Computed values

At the HSE06 level, the point defect Mn(Si) in 4H-silicon carbide (4H polytype, charge +1, spin 1, on the hexagonal site of Si, about C3v symmetry, nucleus: C with 4 Si at 1.88 to 1.89 Å, 3.62 Å from the atom with the most spin, mean of 3 alike) (remark: may be spin-contaminated) shows a ¹³C Fermi contact term a of 0.51 MHz, a ¹³C anisotropic hyperfine parameter b (A∥ = a + 2b) of 0.60 MHz, a local spin population from Voronoi analysis of -0.001 electrons and a p-projected spin magnetization within the atom's PAW sphere of -0.001 electrons.